Computed values

[rev-vdW-DF2] a 5-layer stack of MoS2 in AbA CaC AbA CaC AcA stacking, sites lettered from the bottom, anions in capitals (remark: not checked against measurements): vertical distance between the adjacent surface atomic planes of layers 1 and 2, counted from the bottom = 3.019 Å, vertical distance between the adjacent surface atomic planes of layers 2 and 3, counted from the bottom = 3.017 Å, vertical distance between the adjacent surface atomic planes of layers 3 and 4, counted from the bottom = 3.017 Å, vertical distance between the adjacent surface atomic planes of layers 4 and 5, counted from the bottom = 3.042 Å
[r2SCAN+rVV10] 5-layer stack of BN in Ab Ca Ac Cb Bc stacking, anion positions in capital letters, lowest atomic plane first: vertical distance between the adjacent surface atomic planes of layers 1 and 2, counted from the bottom = 3.275 Å, vertical distance between the adjacent surface atomic planes of layers 2 and 3, counted from the bottom = 3.269 Å, vertical distance between the adjacent surface atomic planes of layers 3 and 4, counted from the bottom = 3.262 Å, vertical distance between the adjacent surface atomic planes of layers 4 and 5, counted from the bottom = 3.289 Å
[rev-vdW-DF2] 5-layer stack of WS2 in AbA BcB CaC BcB AbA stacking, anion positions in capital letters, lowest atomic plane first (remark: not checked against measurements): vertical distance between the adjacent surface atomic planes of layers 1 and 2, counted from the bottom = 3.051 Å, vertical distance between the adjacent surface atomic planes of layers 2 and 3, counted from the bottom = 3.050 Å, vertical distance between the adjacent surface atomic planes of layers 3 and 4, counted from the bottom = 3.050 Å, vertical distance between the adjacent surface atomic planes of layers 4 and 5, counted from the bottom = 3.051 Å